Computed values

compound; space group; system; theory; remark; result; experiment
orthorhombic lanthanum phosphate (LaPO₄); #63; without spin polarization; r2SCAN+rVV10; -; "density 4.68 g/cm^3; cohesive energy of the solid 6.51 eV per atom"; LaPO4 (monazite, P21/c): density = 5.08 g/cm³ (calculated from cell)
rhombohedral LiFeAlH₆; #146; -; r2SCAN meta-GGA; -; average volume per atom 8 Å³/atom; -
tetragonal Na₂CaO₂; #122; -; r2SCAN meta-GGA; -; formation enthalpy -2.0 eV per atom; -
CaFeRuO4; P21/c; -; r2SCAN+U; -; total magnetic moment per atom 0.0 μ_B/atom; -
La3NbS5; Pnma; -; r2SCAN+rVV10; -; formation enthalpy -2.1 eV per atom; -
rhombohedral iron orthosilicate (Fe₂SiO₄); #160; -; r2SCAN meta-GGA; -; total magnetic moment per atom 1.1 μ_B/atom; -
hexagonal W₂RuC; #187; -; r2SCAN meta-GGA; -; "density 15.70 g/cm^3; energy relative to competing phases 98 meV/atom; cohesive energy of the solid 7.47 eV per atom; density of states at the Fermi level 0.30 per eV per atom"; -
rhombohedral cadmium telluride (CdTe); #148; (112̄0) facet; r2SCAN+rVV10; -; surface energy γ 0.2 J/m2; -
monoclinic YVI₅; #13; -; r2SCAN+U+rVV10; -; formation enthalpy -1.2 eV per atom; -
rhombohedral Al₂BiSb; #166; -; r2SCAN+rVV10; -; "density 6.52 g/cm^3; energy relative to competing phases 231 meV/atom; cohesive energy of the solid 3.10 eV per atom; density of states at the Fermi level 0.44 per eV per atom"; -
tetragonal Mn₄RuIr₂Ga; #119; -; r2SCAN meta-GGA; -; total magnetic moment per atom 0.0 μ_B/atom; -
monoclinic CuCoB₂O₅; #15; -; PET-OMat, harmonic, on a structure that the potential relaxed and DFT didn't; -; "minimum optical mode frequency at Γ from a machine-learning force field (MLFF, imaginary modes negative) 46 1/cm; ω_max(Γ) (MLIP, no LO-TO splitting) 1390 1/cm; lowest vibrational wavenumber among modes that double the unit cell (machine-learned force field, negative when imaginary) 29 1/cm; largest imaginary phonon frequency from a machine-learning potential (given as negative, 0 if none) 0 1/cm; maximum phonon frequency (machine-learning potential) 1390 1/cm; MLIP-predicted mean phonon wavenumber 515 1/cm"; -
monoclinic Ba₃MoOSe₄; #12; -; r2SCAN meta-GGA; -; "density 5.21 g/cm^3; energy relative to competing phases 69 meV/atom; cohesive energy of the solid 4.75 eV per atom; density of states at the Fermi level 0.10 per eV per atom"; -
monoclinic InGa₂AlO₆; #11; -; r2SCAN meta-GGA; -; theoretical lowest direct bandgap 3.14 eV; -
ScCoNiSn; F-43m; -; GGA-PBEsol; -; formation enthalpy -0.5 eV per atom; -
delafossite LaCuO2; R-3m; -; r2SCAN+U+rVV10; -; bulk modulus 110 GPa; bulk modulus = 154 GPa (delafossite, powder, 298 K, 3rd-order Birch-Murnaghan fit, high-pressure XRD)
In2CrTe6; C2/c; -; r2SCAN+rVV10; -; "density 5.93 g/cm^3; energy relative to competing phases 69 meV/atom; cohesive energy of the solid 2.97 eV per atom"; -
monoclinic tellurium disulfide (TeS₂); #5; light: 520, lifetime: 1, gap: HSE06, bands: semilocal; HSE06, with r2SCAN's spin-orbit correction; -; theoretical cell absorber Eg 1.77 eV; -
monoclinic Cs₃NaAu₂Bi₂; #12; -; HSEsol; -; formation enthalpy -0.5 eV per atom; -
GeSi2O6; P3212; -; r2SCAN meta-GGA; -; bulk modulus 42 GPa; -
CaNb3O8; Cm; (010) surface; r2SCAN meta-GGA; -; surface energy γ 0.8 J/m2; -
tetragonal DyMn₃Si; #129; -; r2SCAN meta-GGA; "4f moments left out; the magnetic order is undecided"; "maximum local magnetic moment 3.69 Bohr magnetons; magnetization 0.46 T; abs(P(EF)) 28 %"; -
trigonal Mn₅AgGe₄; #157; -; r2SCAN meta-GGA; the magnetic order is undecided; "maximum local magnetic moment 3.69 Bohr magnetons; magnetization 0.00 T; abs(P(EF)) 0.00 %; energetic preference for ferromagnetism over the lowest-lying alternative ordering -1 meV per magnetic atom"; -
MgTi5Cr6Ge6; Amm2; (110) surface; r2SCAN meta-GGA; -; surface energy γ 1.8 J/m2; -